{"formula": "intermetallic K2AgBi", "sg": "Cmcm, no. 63", "case": "+0.75% uniaxial strain along [100]", "xc": "GLLB-SC", "remark": "doubtful", "directional harmonic mean hole mass ⟨1/m_h*⟩⁻¹ [m_e]": 1.710}
{"formula": "ordered Sn0.5Ge0.5O2", "sg": "Cmmm, no. 65", "case": "+0.5% uniaxial strain along [100]", "xc": "rigid-ion Morse (force field)", "E_strained − E_unstrained [meV atom⁻¹]": 0.308, "uniaxial stress (+ tensile, − compressive) [GPa]": 1.855}